Calculated properties

interstitial F in amorphous In-Ga-Zn oxide (In:Ga:Zn = 1:1:2), mean over sites; r2SCAN + transition-state theory (remark: a learned potential made the glass; not checked against measurements; a lower hop is often missed; one hop doesn't show how mobile it is); log10 of the lowest-barrier hop's rate per second (charge -1, F moves to another place, at 100 °C) -2.0; log10 of the lowest-barrier hop's rate per second (charge -1, F moves to another place, at 250 °C) 2.3; log10 of the lowest-barrier hop's rate per second (charge -1, F moves to another place, at 400 °C) 4.6
alpha-quartz SiO2, V_O-V_O pair, overall spin moment 1 μB when the defect charge is +1, 0 μB when it is 0, metastable arrangement when it is +1; r2SCAN meta-GGA (remark: one charge is never the lowest (negative U); the carrier changes its orbital on the way; from an extrapolated curve; such barriers missed their lab check, and real ones can be far lower); Marcus capture barrier (electron capture at charge +1) 1.95 eV; classical capture barrier from the configuration-coordinate curves (hole capture at charge 0) 0.12 eV; Marcus capture barrier (hole capture at charge 0) 0.15 eV
otherwise H-covered Si(110), band of the bend of GeH bonded to Ge and two Si (2 modes per cell) at the reacting site before the step Br* + H* → HBr(g) (at two bonded surface atoms (Ge-Br and Ge-H)), 1.3 nm² cell; DFT (PBEsol) (remark: not checked against measurements; rough, from few k-points); infrared intensity (per cell, summed over both in-plane directions) 490 km/mol
the reaction SiH3CH3* → SiH2CH3* + H* on Co/Si-terminated CoSi(100) precovered with 3.4 CH2CHCH2 per nm², 1.17 nm² cell; optB88-vdW//rev-vdW-DF2 (remark: the same calculation in rev-vdW-DF2 missed its lab check on clean surfaces' barriers; the barrier may be too high, as the path starts above the reactants' lowest state; the layer rearranges into a higher form than its reference, and a lower one may exist); energy of the transition state relative to the gas-phase reactant -0.24 eV; energy of the transition state less that on the clean surface, both relative to the gas 0.64 eV
AlSb (110) surface, otherwise clean, reaction C2H5* + H* → C2H6(g) (recombinative desorption) at two top atoms that face each other across a trough (Al-C2H5 and Sb-H), 1.61 nm² simulation cell; RPBE//r2SCAN+rVV10 (remark: r2SCAN+rVV10 missed its lab check on barriers); activation barrier 0.99 eV; reverse barrier (from the adsorbed products) 1.87 eV
gaseous SiH2(OiPr), name: dihydrido(isopropoxo)silicon; binary-encounter-Bethe (BEB) theory on G0W0 levels//ωB97X-D3(BJ) (remark: not checked against measurements); total electron-impact ionization cross section at 70 eV 14.4 Å²; total electron-impact ionization cross section at 100 eV 14.0 Å²; total electron-impact ionization cross section at 200 eV 11.0 Å²; total electron-impact ionization cross section at 500 eV 6.41 Å²; total electron-impact ionization cross section at 1000 eV 3.87 Å²
beta-Ga2O3 (010) (clean surface), surface Ga atom (bonded to 5 O, and to O of the adsorbate; 1.6 Å below the adsorbate-free surface's top heavy atom) beside intact adsorbed HCOOH, surface concentration Γ = 0.73 nm⁻²; PBEsol ΔSCF on r2SCAN+rVV10 geometries (remark: its lab check passed, but had no case like this; the surface is metastable, as it has a lower form; at best metastable, as a reacted form is lower; a bond of the surface opens); core-level Ga 2p3/2 binding-energy shift (relative to the substrate's own line) 0.06 eV
ordered Ga0.875Al0.125As (F-43m), Rh_Ga, chemically ordered alloy, 4a site, 4 As neighbors, mean bond length 2.46 Å; r2SCAN meta-GGA; Bader charge of the Rh atom (defect charge +2) -0.05 e; Bader charge of the Rh atom (defect charge +1) -0.06 e; Bader charge of the Rh atom (defect charge 0) -0.12 e; Bader charge of the Rh atom (defect charge -1) -0.14 e; Bader charge of the Rh atom (defect charge -2) -0.16 e
Ta2Si (I4/mcm), free-standing 1.6 nm thick (110) film, 15 atomic layers, both faces Ta-terminated and cut 0.75 Å above the next Si layer; r2SCAN meta-GGA (remark: not checked against measurements); excess energy over the bulk crystal (0 K, surplus atoms referred to diamond Si) 0.261 eV/atom; excess energy per nominal surface area (0 K, surplus atoms referred to diamond Si) 2.08 J/m²
a parallel bilayer of GaSe-type AlTe in AbbA AbbA stacking, sites lettered from the bottom, anions in capitals; optB86b-vdW (remark: not checked against measurements; sensitive to the choice of valence shells); energy relative to AbbA BccB stacking 84.55 meV per unit cell; interlayer spacing between the facing atomic planes 4.206 Å
Ni monomer at an A step (square microfacet) on Pt(111); transition-state theory on PBEsol (remark: the same calculation in r2SCAN+rVV10 missed its lab check on barriers; a lower route may have been missed); rate per path of hopping along the step's foot (25 °C) 0.14 s⁻¹; rate per path of hopping along the step's foot (100 °C) 79 s⁻¹; rate per path of hopping along the step's foot (250 °C) 110000 s⁻¹; rate per path of hopping along the step's foot (400 °C) 6.1e+06 s⁻¹
interstitial O near the interface of amorphous HfO2 on amorphous In2O3, 1.7 Å into the amorphous HfO2 from interface 2, bonded to 2 In + 1 O at charge +2, bonded to 2 Hf + 1 In at charge -2; HSE06 hybrid DFT (remark: one site in one model; a metastable level; not converged with the cell's size; its depth differs with its charge; this method missed its lab check); transition level above valence band of amorphous In2O3 (+2/+1) 1.66 eV; transition level below conduction band of amorphous In2O3 (+2/+1) 0.38 eV; transition level above valence band of amorphous HfO2 (+2/+1) 1.67 eV; transition level below conduction band of amorphous HfO2 (+2/+1) 3.89 eV; transition level above valence band of amorphous In2O3 (+1/0) 1.49 eV; transition level below conduction band of amorphous In2O3 (+1/0) 0.55 eV
amorphous InZnO_x (In/Zn = 5/1), Zn atom (bonded to 3 O; to 4 O without the defect; 2.40 Å from the defect) at interstitial H (charge -1; as a hydroxyl; nearest metals Zn at 2.4 Å, In at 2.6 Å, In at 2.6 Å, In at 2.7 Å and In at 2.9 Å); HSE06 on r2SCAN geometries (remark: such values missed their lab check; a learned potential made the glass; metals trap two of the electrons, and in HSE06 such forms are almost never as stable as charge +1; includes a lasting rearrangement of the glass); quadrupole coupling C_Q of ⁶⁷Zn -8.2 MHz
Zn on Al's site near the interface of amorphous Al2O3 on amorphous InGaZnO4, 0.9 Å into the amorphous Al2O3 from interface 1, at a site bonded to 4 O; HSE06 hybrid DFT (remark: one site in one model); net spin moment (charge state +1) 0.00 μB; length of the Zn atom's shortest bond, to O (charge state +1) 1.877 Å; intrinsic atomic orbital (IAO) charge of the Zn atom (charge state +1) 1.55 e
saddle point for the gas-phase Pt(CH2CHCH2)2 + HI → Pt(CH2CHCH2)I + CH3CHCH2 protonolysis reaction, step 1 of 2 along the singlet reaction coordinate; ωB97X-D3(BJ); H-C distance (bond that the reaction forms) 2.41 Å; H-C Mayer bond order (bond that the reaction forms) 0.07
amorphous La2Si2O7, reaction La-O + H2 → La-H + H-O of one molecule with one La-O bond, at one 2.36 Å bond picked for a low transition state and for a low product, with the attacked La bonded to 7 O, and the leaving O to 3 La at angles of 109° and 110° to the bond; PBE0-D3(BJ) on r2SCAN+rVV10 geometries (remark: barely checked against measurements; a learned potential made the glass; probably about 0.2 eV too low, to judge by coupled cluster on molecules; the search is unsure in glasses with a metal; the attacked bond doesn't fully break); transition-state energy (relative to the free gas and the empty glass) 0.33 eV